Cu2Cd2O5 (P2/c, monoclinic) was studied in r²SCAN, where its formation enthalpy equals -0.96 eV per atom.
Within r²SCAN, ZrMoGa3 (P63/mmc, hexagonal) is found to have a formation enthalpy of -0.14 eV per atom.
Within r2SCAN+U+rVV10, Bi2Co2O5 (Pc, monoclinic) is found to have a formation enthalpy of -1.23 eV per atom.
Within r²SCAN, Ti6S (Cmcm, orthorhombic) is found to have a formation enthalpy of -0.46 eV per atom.
Ti3Mn4AlH (Pmmm, orthorhombic) was studied in r²SCAN, where its formation enthalpy equals -0.22 eV per atom.
Cu2CoSbO5 (P21/c, monoclinic) was studied in r2SCAN+U+rVV10, where its formation enthalpy equals -1.12 eV per atom.
LaBi3O6 (Cmcm, orthorhombic) was studied in r2SCAN+rVV10, where its formation enthalpy equals -1.95 eV per atom.
Within r2SCAN+rVV10, Hg2ZnO3 (P63/mmc, hexagonal) is found to have a formation enthalpy of -0.66 eV per atom.
Mn2VS4 (P2/m) was studied in r2SCAN+rVV10, where its formation enthalpy equals -1.08 eV per atom.
FeBSe3 (Pmn21, orthorhombic) was studied in r2SCAN+rVV10, where its formation enthalpy equals -0.10 eV per atom.
Within r2SCAN+U+rVV10, Co2B6O9ClF2(NO3) (P3, trigonal) is found to have a formation enthalpy of -2.06 eV per atom.
Within r2SCAN+rVV10, SnW2Se6 (P-1, triclinic) is found to have a formation enthalpy of -0.51 eV per atom.
Li2CoSn5 (I212121) was studied in r²SCAN, where its formation enthalpy equals -0.01 eV per atom.
Within r2SCAN+U+rVV10, Sn2VO6 (Pmn21, orthorhombic) is found to have a formation enthalpy of -2.13 eV per atom.
Within r2SCAN+rVV10, Ta3Sb4 (C2/m, monoclinic) is found to have a formation enthalpy of -0.12 eV per atom.
LaNiMn2N3 (P212121) was studied in r²SCAN, where its formation enthalpy equals -0.76 eV per atom.